Simulation summary

Q: What does r2SCAN+rVV10 give for amorphous Ta–Ti–Nb–O (22.5 at.% Ta, 4.7 at.% Ti, 2 at.% Nb and 70.8 at.% O) (remark: a learned potential made the glass; this method failed its lab check; its conductivities tend to be low)?
A: The AF thermal conductivity at 600 K is 0.861 W/m-K.

Task: estimate the r2SCAN+rVV10 result for amorphous Zr57Hf33Nb10 oxide (remark: a learned potential made the glass; this method failed its lab check; its conductivities tend to be low).
Answer: AF thermal conductivity at 100 K 0.429 W/m-K, AF thermal conductivity at 150 K 0.609 W/m-K, AF thermal conductivity at 200 K 0.743 W/m-K, AF thermal conductivity at 250 K 0.838 W/m-K, AF thermal conductivity at 400 K 0.992 W/m-K and AF thermal conductivity at 500 K 1.04 W/m-K

Q: What does r2SCAN+rVV10 give for amorphous Si58Sr35Ba7 oxide (remark: a learned potential made the glass; this method failed its lab check; its conductivities tend to be low)?
A: The AF thermal conductivity at 600 K is 0.648 W/m-K.

Task: estimate the r2SCAN+rVV10 result for amorphous Hf–Zr–Al–O–N (16.5 at.% Hf, 12.9 at.% Zr, 6.4 at.% Al, 55.9 at.% O and 8.3 at.% N) (remark: a learned potential made the glass; this method failed its lab check; its conductivities tend to be low).
Answer: AF thermal conductivity at 600 K 1.03 W/m-K

Q: What does r2SCAN+rVV10 give for amorphous GeSeS (atomic ratio Ge:Se:S = 26:61:13) (remark: a learned potential made the glass; this method failed its lab check; its conductivities tend to be low)?
A: The AF thermal conductivity at 600 K is 0.136 W/m-K.

Task: estimate the r2SCAN+rVV10 result for amorphous Zn–Sn–In–Ga–O (12 at.% Zn, 11.2 at.% Sn, 9.6 at.% In, 7.2 at.% Ga and 59.8 at.% O) (remark: a learned potential made the glass; this method failed its lab check; its conductivities tend to be low).
Answer: AF thermal conductivity at 600 K 0.933 W/m-K

Q: What does r2SCAN+rVV10 give for amorphous Ge23Te44Se33 (remark: a learned potential made the glass; this method failed its lab check; its conductivities tend to be low)?
A: The AF thermal conductivity at 100 K is 0.117 W/m-K, the AF thermal conductivity at 150 K is 0.122 W/m-K, the AF thermal conductivity at 200 K is 0.124 W/m-K, the AF thermal conductivity at 250 K is 0.125 W/m-K, the AF thermal conductivity at 400 K is 0.126 W/m-K and the AF thermal conductivity at 500 K is 0.126 W/m-K.

Task: estimate the r2SCAN+rVV10 result for amorphous Si–La–B–O (18.2 at.% Si, 14.5 at.% La, 3.6 at.% B and 63.6 at.% O) (remark: a learned potential made the glass; this method failed its lab check; its conductivities tend to be low).
Answer: AF thermal conductivity at 600 K 0.711 W/m-K